We ran r2SCAN+rVV10 on a free-standing HfO2 slab (parent phase: polar orthorhombic Pca21, orientation: (001), cation layers: 8) (polar axis [001], positive face: F⁻ added, negative face: O → F, 1 each per 26 Å²) (remark: not checked against measurements) and found that its mean bond length in cation layer 1 (counted from the polarization's positive face) is 2.059 Å, its mean bond length in cation layer 2 (counted from the polarization's positive face) is 2.138 Å, its mean bond length in cation layer 3 (counted from the polarization's positive face) is 2.132 Å, its mean bond length in cation layer 4 (counted from the polarization's positive face) is 2.132 Å, its mean bond length in cation layer 5 (counted from the polarization's positive face) is 2.131 Å and its mean bond length in cation layer 6 (counted from the polarization's positive face) is 2.132 Å.
When a freestanding Hf0.5Zr0.5O2 membrane with (001) faces and 6 cation layers, derived from the tetragonal P42/nmc polymorph (indexed with a = 3.6 Å, b = 3.6 Å, c = 5.2 Å, Hf and Zr on alternating planes, each surface with 2 × (2 F in place of one O) per 26 Å²) is calculated with r2SCAN+rVV10 (remark: not checked against measurements; the film left that phase as it relaxed, and what it became depends on the search), the mean bond length in cation layer 1 (counted from the surface, mean of both faces) is 2.148 Å, the mean bond length in cation layer 2 (counted from the surface, mean of both faces) is 2.142 Å and the mean bond length in cation layer 3 (counted from the surface, mean of both faces) is 2.159 Å.